DFT results

Co₂Nb₃PtSi₃ in No. 156
functional: MS1
total magnetic moment per atom: 0.11 μ_B/atom

Ce₂FeO₄ in No. 139
functional: PBEsol
computed band gap Eg: 0.00 eV

C2H5N3O3 in Cc
functional: HSE06+D3
computed min. direct gap: 4.861 eV

TiPdAu6 in C2/m
functional: PBEsol
V/N: 16.4 Å³ per atom

Mg₃O₆Sc₂ in No. 160
functional: SevenNet-l3i5 (machine-learned potential)
bulk modulus B0: 134 GPa

PtSe₈TiZr₂ in No. 10, at p = 1 GPa
functional: HSE06+D3(BJ)
remark: doubtful
computed min. direct gap: 0.445 eV

ordered In₂.₅Ga₀.₅AlNP₃ in No. 8, uniaxially strained by +2% along [001]
functional: PBEsol+D3
computed band gap Eg: 0.00 eV

Al₂C₂MoNb₃ in No. 156
functional: HSE12s
density of states within about 0.2 eV of the Fermi energy: 0.310 states/eV per atom
polycrystalline shear modulus in the Voigt-Reuss-Hill approximation: 129.4 GPa
E_VRH: 319.0 GPa
elastic modulus C11: 352.3 GPa
elastic modulus C12: 95.47 GPa
elastic modulus C13: 144.0 GPa

BaLaMg₂ in No. 225
functional: r2SCAN
bulk modulus B0: 24 GPa

Al₆CuPt₃Rh₂ in No. 65
functional: PBEsol
density of states within about 0.4 eV of the Fermi energy: 0.309 states/eV per atom

RhTaTi₂ in No. 40
functional: SevenNet-0 (machine-learned potential)
bulk modulus B0: 188 GPa

Sr2SiO4 in I4/mmm
functional: PBEsol
hole conductivity effective mass (directional harmonic mean): 1.134 m_e
polycrystalline shear modulus in the Voigt-Reuss-Hill approximation: 84.75 GPa
E_VRH: 211.5 GPa
elastic modulus C11: 231.3 GPa
elastic modulus C12: 94.15 GPa